Simulation summary

crystal  symmetry  system  functional  result
Ga2TeSe2  I41md  Ga vacancy  r²SCAN+rVV10 with HSE06 band edges  E(+/0) - E_VBM 0.59 eV; E_CBM - E(+/0) 1.94 eV; E(0/-) - E_VBM 0.67 eV; E_CBM - E(0/-) 1.86 eV; E(-/2-) - E_VBM 1.79 eV; E_CBM - E(-/2-) 0.73 eV
Cd2ZnS3  Imm2  interstitial S  r²SCAN with HSE06 band edges  E(2+/+) - E_VBM 0.19 eV; E_CBM - E(2+/+) 2.18 eV; E(+/0) - E_VBM 0.48 eV; E_CBM - E(+/0) 1.88 eV